First-principles data

K3Cr2Co2O8 (space group Pmmn) by DFT-r2SCAN => calculated E_CBM − E_VBM over the mesh k-points only (may exceed the true E_g, taken as 0 if below 0.1 eV) 0.00 eV
Sr3MoCrO7 (space group I4mm) by DFT-r2SCAN => calculated E_CBM − E_VBM over the mesh k-points only (may exceed the true E_g, taken as 0 if below 0.1 eV) 0.10 eV
LuCr3B4O12 (space group #155) by PBE+U => calculated E_CBM − E_VBM over the mesh k-points only (may exceed the true E_g, taken as 0 if below 0.1 eV) 3.14 eV
BaCuCrF7 (space group #5) by PBE+U => calculated E_CBM − E_VBM over the mesh k-points only (may exceed the true E_g, taken as 0 if below 0.1 eV) 0.44 eV
Mo12NiSi3 (space group #47) by DFT-PBE => calculated E_CBM − E_VBM over the mesh k-points only (may exceed the true E_g, taken as 0 if below 0.1 eV) 0.00 eV
Li3MgV8O16 (space group Cm) by DFT-r2SCAN => calculated E_CBM − E_VBM over the mesh k-points only (may exceed the true E_g, taken as 0 if below 0.1 eV) 0.00 eV
Mn2Os2O7 (space group Fd-3m) by PBE+U => calculated E_CBM − E_VBM over the mesh k-points only (may exceed the true E_g, taken as 0 if below 0.1 eV) 0.00 eV
quadruple perovskite NaMn7O12 (space group #204) by PBE+U => calculated E_CBM − E_VBM over the mesh k-points only (may exceed the true E_g, taken as 0 if below 0.1 eV) 0.00 eV
Tm2PtCrO6 (space group P21/c) by PBE+U (remark: 4f levels left out) => calculated E_CBM − E_VBM over the mesh k-points only (may exceed the true E_g, taken as 0 if below 0.1 eV) 0.30 eV
FeNiMn4O8 (space group #1) by PBE+U => calculated E_CBM − E_VBM over the mesh k-points only (may exceed the true E_g, taken as 0 if below 0.1 eV) 0.21 eV
NdCo2GaSn (space group P4/nmm) by DFT-PBE (remark: 4f levels left out) => calculated E_CBM − E_VBM over the mesh k-points only (may exceed the true E_g, taken as 0 if below 0.1 eV) 0.00 eV
TaV2Ga2 (space group #127) by DFT-PBE => calculated E_CBM − E_VBM over the mesh k-points only (may exceed the true E_g, taken as 0 if below 0.1 eV) 0.00 eV
Rb2Nb4V2O13 (space group #12) by DFT-r2SCAN => calculated E_CBM − E_VBM over the mesh k-points only (may exceed the true E_g, taken as 0 if below 0.1 eV) 0.00 eV
GdIr4In2Si4 (space group #121) by PBE+U => calculated E_CBM − E_VBM over the mesh k-points only (may exceed the true E_g, taken as 0 if below 0.1 eV) 0.00 eV
LiY4Cr3Sn4 (space group #186) by DFT-PBE => calculated E_CBM − E_VBM over the mesh k-points only (may exceed the true E_g, taken as 0 if below 0.1 eV) 0.00 eV
Sr3Ni2O5 (space group #8) by PBE+U => calculated E_CBM − E_VBM over the mesh k-points only (may exceed the true E_g, taken as 0 if below 0.1 eV) 1.07 eV
Y11Mn4In9 (space group #65) by DFT-PBE => calculated E_CBM − E_VBM over the mesh k-points only (may exceed the true E_g, taken as 0 if below 0.1 eV) 0.00 eV
YFe2O4 (space group #5) by PBE+U => calculated E_CBM − E_VBM over the mesh k-points only (may exceed the true E_g, taken as 0 if below 0.1 eV) 2.01 eV
Cr2MoO6 (space group #41) by PBE+U => calculated E_CBM − E_VBM over the mesh k-points only (may exceed the true E_g, taken as 0 if below 0.1 eV) 1.34 eV
CuPtCrF6 (space group P-31c) by DFT-r2SCAN => calculated E_CBM − E_VBM over the mesh k-points only (may exceed the true E_g, taken as 0 if below 0.1 eV) 0.00 eV
K2Mn3O4 (space group #15) by DFT-r2SCAN => calculated E_CBM − E_VBM over the mesh k-points only (may exceed the true E_g, taken as 0 if below 0.1 eV) 0.90 eV
Gd2Co15Ni2 (space group #166) by PBE+U => calculated E_CBM − E_VBM over the mesh k-points only (may exceed the true E_g, taken as 0 if below 0.1 eV) 0.00 eV
K2CrMnF10 (space group #26) by DFT-r2SCAN => calculated E_CBM − E_VBM over the mesh k-points only (may exceed the true E_g, taken as 0 if below 0.1 eV) 0.78 eV
BaVGe3O9 (space group P-6c2) by DFT-r2SCAN => calculated E_CBM − E_VBM over the mesh k-points only (may exceed the true E_g, taken as 0 if below 0.1 eV) 0.64 eV